Crystal	Symmetry	Functional	Result
Sn4AuCo2	R-3m	r²SCAN	average Bader volume per Co atom 14.3 Å^3; average Bader volume per Au atom 24.0 Å^3; average Bader volume per Sn atom 20.7 Å^3
CuNiCa	Imma	r²SCAN	imaginary dielectric function ε2 (interband only) at 3 eV 8.2; imaginary dielectric function ε2 (interband only) at 5 eV 4.4
C6H12N2O8S3Zn	P2_1	r2SCAN+rVV10	per-atom electron population of the occupied N(2p) states 3.3; DOS-weighted average of E − E_VBM over occupied N 2p states -4.46 eV; per-atom electron population of the occupied H(1s) states 0.4; DOS-weighted average of E − E_VBM over occupied H 1s states -6.96 eV; per-atom electron population of the occupied Zn(3d) states 10; DOS-weighted average of E − E_VBM over occupied Zn 3d states -4.47 eV
C16H32O4	P-1	r2SCAN + spin-orbit coupling	valence-band spin splitting 0.00 meV; linear-in-k valence-band spin-splitting parameter 0.00 eV Å; energy separation of the spin-split conduction bands 0.00 meV; SOC-induced spin-splitting parameter α (conduction band) 0.00 eV Å
ZnAu2Sr5	I4/mcm	r²SCAN	d ln M/d ln V -1.67; bulk modulus under hydrostatic loading 26.9 GPa
PdRb3O2	Pnnm	r2SCAN+rVV10	electron effective mass me* along the a direction 11 m₀; me* along c 18 m₀
Ba2CaCuNi2F14	C2/c	r2SCAN+U	atomic volume 13 Å^3/atom
CdPbLi2Br6	R3	r2SCAN+rVV10	mh (∥ ab) 1.5 m₀; mh* (∥ c) 8.7 m₀